DFT results

r2SCAN+rVV10 gives Cu3 Si2 Zr1 (space group C2/m) a volume of 13.9 Å³/atom.

r2SCAN+U predicts that C1 F5 Mn1 O3 Sr2 (space group P21/c) has an energy of formation of -3.08 eV/atom.

r2SCAN meta-GGA predicts that As2 Sc3 Se1 (space group Immm) has a product of λ and the phonons' mean square energy in r2SCAN, with any correction for spin-orbit coupling of 128 meV² and a logarithmic mean energy of the phonons that couple of 23.2 meV.

r2SCAN+rVV10 gives Rb2 S3 Si1 (space group C2/m) a bulk modulus of 21 GPa.

HSE06 hybrid DFT predicts that LuTa3O9 (space group P21/m) has a calculated band gap of 4.98 eV.

r2SCAN, for the best-conducting or the mean polarisation gives Ba2 Si3 Zn1 (space group Fmmm) (remark: above a zero of ε1 at 0.68 eV that is too damped to count) an energy of the lowest plasmon for the best-conducting or the mean polarisation of 11.31 eV.

r2SCAN meta-GGA gives Ca3 O4 Zn1 (space group R-3c) a calculated least direct gap of 3.04 eV.

HSE06 hybrid DFT gives calcite-type scandium borate an energy of formation of -3.18 eV/atom.